Calculations on RbLiHgF$_{6}$ [P312] with MS0 yield a density of states within about 0.2 eV of the Fermi level of 1.102 states/eV per atom. Calculations on a sheet of HfZrS2Se2 [P21/m] (2 layers) with MS1 yield an ionization energy of 6.09 eV. Calculations on Mn substituting for Ti in Ruddlesden-Popper Sr2TiO4 [I4/mmm] (1 in 5) with PBEsol+DMFT yield a largest lasting moment of a d shell in the paramagnet of 2.948 μB and a largest instantaneous moment of a d shell of 3.155 μB. With HLE17, we obtain for a neutral Y-on-La antisite in La2YPt4Ga3 [C222] (30-atom cell) (remark: doubtful: the average over energy may be far from the value at the Fermi level itself, and can even change the other way) a density of states within about 0.4 eV of the Fermi level of 1.147 states/eV per atom.